Task: estimate the PBEsol+DMFT at 600 K with a fixed double counting, paramagnetic result for PdCoGe (space group P6̄2m, #189).
Answer: computed paramagnetic-phase band gap from dynamical mean-field theory 0.0 eV, DFT+DMFT mass enhancement factor 1.85, linear specific-heat coefficient γ (DMFT, per f.u.) 15.2 mJ/(mol K²), largest instantaneous local magnetic moment along one axis from DMFT 1.45 μ_B and largest dynamically screened local magnetic moment along a single axis in the paramagnetic phase (DMFT) 0.59 μ_B

Q: What does r2SCAN+DMFT at 600 K with J = 0.57 eV and a fixed double counting, paramagnetic give for Fe₄W₃Ti (space group Im3̄m, #229) (j: 0.57, double counting: fixed, bands: r2scan, kelvin: 600)?
A: The computed paramagnetic-phase band gap from dynamical mean-field theory is 0.0 eV and the largest dynamically screened local magnetic moment along a single axis in the paramagnetic phase (DMFT) is 0.88 μ_B.

Q: What does r2SCAN+DMFT at 600 K with a fixed double counting, paramagnetic give for CdRuY₄ (space group F4̄3m, #216)?
A: The computed paramagnetic-phase band gap from dynamical mean-field theory is 0.0 eV, the DFT+DMFT mass enhancement factor is 1.00, the linear specific-heat coefficient γ (DMFT, per f.u.) is 9.8 mJ/(mol K²), the largest instantaneous local magnetic moment along one axis from DMFT is 1.41 μ_B and the largest dynamically screened local magnetic moment along a single axis in the paramagnetic phase (DMFT) is 0.00 μ_B.

Q: What does r2SCAN+DMFT at 600 K with a fixed double counting, paramagnetic give for ZnCo₆Ta (space group Fm3̄m, #225) (double counting: fixed, bands: r2scan, kelvin: 600)?
A: The computed paramagnetic-phase band gap from dynamical mean-field theory is 0.0 eV.